Simulation summary

At the r²SCAN level, a neutral N interstitial in Ta4CN (C2/m) (36-atom cell, from the pure elements) shows a formation energy of -1.17 eV. At the LDA level, Sr substituting for Ba (site 3 of 3) in Ba4Nb2O9 (P63/m) (1 in 8) shows a calculated widest gap near the Fermi level of 3.613 eV and a calculated gap between filled and empty levels of 3.613 eV.